Relaxed structures from a DFT study of a free-standing (0001) film of 6 cation layers cut from wurtzite (P63mc) GaN; 2×2 cell, with 1 × (Cl⁻ added on the positive face and H⁺ added on the negative face) per 35 Å² cell

They can include metastable forms, forms that only their symmetry keeps from distorting, and reference structures, such as a clean host or a free molecule. Many lattices were held, and may come from another functional. Learned potentials proposed many of the starting structures, and made any amorphous part.

A film (1 Cl, 24 Ga, 1 H and 24 N atoms), relaxed in r2SCAN+rVV10:
50
Lattice="6.3693 0 0 3.1847 5.516 0 0 0 30.7" pbc="T T F"
H 4.775 4.599 6.98
N 4.775 4.6 8.001
N 3.183 1.842 8.129
N 6.369 1.843 8.129
N 7.96 4.598 8.129
Ga 4.776 0.922 8.475
Ga 1.591 0.954 8.546
Ga 3.157 3.665 8.548
Ga 6.394 3.665 8.548
N 1.591 0.905 10.574
N 4.776 0.921 10.568
N 3.197 3.687 10.576
N 6.354 3.687 10.576
Ga 3.184 1.84 11.11
Ga 6.367 1.84 11.11
Ga 7.96 4.599 11.111
Ga 4.776 4.599 11.167
N 3.183 1.839 13.132
N 6.368 1.839 13.132
N 7.96 4.599 13.135
N 4.776 4.6 13.162
Ga 1.591 0.928 13.711
Ga 4.776 0.922 13.703
Ga 3.179 3.675 13.707
Ga 6.372 3.675 13.707
N 1.591 0.926 15.726
N 4.775 0.923 15.72
N 3.182 3.675 15.715
N 6.369 3.675 15.715
Ga 3.186 1.843 16.294
Ga 6.365 1.843 16.294
Ga 4.775 4.595 16.275
Ga 7.96 4.596 16.28
N 3.186 1.844 18.324
N 6.365 1.844 18.324
N 4.775 4.594 18.275
N 7.96 4.593 18.275
Ga 1.591 0.901 18.832
Ga 4.775 0.891 18.869
Ga 3.179 3.706 18.892
Ga 6.371 3.706 18.892
N 1.591 0.9 20.899
N 4.775 0.879 20.933
N 3.183 3.702 20.884
N 6.367 3.702 20.884
Ga 3.19 1.857 21.2
Ga 6.361 1.857 21.2
Ga 4.775 4.57 21.543
Ga 7.959 4.548 21.829
Cl 4.775 4.594 23.72

A film (1 Cl, 24 Ga, 1 H and 24 N atoms), relaxed in r2SCAN+rVV10:
50
Lattice="6.3693 0 0 3.1847 5.516 0 0 0 31.2" pbc="T T F"
H 4.783 4.603 6.983
N 4.783 4.583 8.004
Ga 4.783 0.932 8.081
N 3.18 1.802 8.07
N 6.387 1.802 8.071
N 7.968 4.614 8.493
Ga 1.599 0.936 8.577
Ga 3.225 3.586 8.562
Ga 6.342 3.586 8.562
Ga 7.968 4.663 10.51
N 1.598 0.895 10.628
N 3.242 3.675 10.639
N 6.324 3.676 10.639
N 4.783 0.888 11.215
Ga 3.128 1.876 11.219
Ga 6.438 1.876 11.218
Ga 4.783 4.603 11.287
Ga 4.783 0.849 13.18
N 3.139 1.852 13.312
N 6.426 1.853 13.311
N 4.783 4.609 13.307
Ga 1.598 0.921 13.947
Ga 3.25 3.634 13.922
Ga 6.316 3.634 13.921
N 7.967 4.631 13.908
Ga 7.967 4.668 15.869
N 1.597 0.906 15.983
N 3.24 3.66 16
N 6.323 3.66 16
N 4.781 0.881 16.606
Ga 3.131 1.877 16.609
Ga 6.432 1.877 16.608
Ga 4.782 4.594 16.628
Ga 4.781 0.842 18.569
N 4.781 4.604 18.649
N 3.141 1.861 18.697
N 6.422 1.861 18.696
Ga 1.597 0.907 19.284
Ga 3.239 3.658 19.297
Ga 6.323 3.658 19.298
N 7.965 4.643 19.326
N 1.596 0.882 21.323
Ga 7.965 4.635 21.349
N 3.249 3.635 21.374
N 6.313 3.634 21.373
Ga 3.22 1.8 21.726
Ga 6.342 1.801 21.726
N 4.781 0.876 21.996
Ga 4.781 4.572 22.057
Cl 4.787 4.799 24.217
